{"formula": "WRu3Al2", "sg": "P4/mmm", "case": "-1% biaxial strain in the (100) plane", "xc": "PBEsol", "volume [Å³/atom]": 14}
{"formula": "Ra2MgSeO6", "sg": "Fm-3m", "xc": "PET-MAD-S 1.6 (machine-learned potential)", "volume [Å³/atom]": 13}
{"formula": "SrMoO3", "sg": "C2/m", "xc": "HSE06", "remark": "doubtful", "volume [Å³/atom]": 12}
{"formula": "AlBiSe", "sg": "P21/m", "xc": "HSE06+D3(BJ)", "volume [Å³/atom]": 27}
{"formula": "PbS2", "sg": "Pnnm", "xc": "HISS", "volume [Å³/atom]": 28}
{"formula": "VOsPt2", "sg": "P4/mmm", "xc": "PBEsol", "volume [Å³/atom]": 14}
{"formula": "Cs2NiF5", "sg": "P4/mmm", "case": "-3.6% uniaxial strain along [001]", "xc": "r2SCAN+rVV10", "volume [Å³/atom]": 20}
{"formula": "Cr2Pd", "sg": "P4/nmm", "case": "at 2 GPa", "xc": "r2SCAN", "volume [Å³/atom]": 13}
{"formula": "Fe2P-type Pt2Ge", "xc": "BEEF-vdW", "volume [Å³/atom]": 16}
{"formula": "Ru3AlNi2", "sg": "P3m1", "xc": "PBEsol", "volume [Å³/atom]": 13}
{"formula": "KTlCu4Nb2S8", "sg": "Pm", "xc": "PBEsol", "volume [Å³/atom]": 22}
{"formula": "CaCu2SiS4", "sg": "I-42m", "xc": "SevenNet-0 (machine-learned potential)", "volume [Å³/atom]": 20}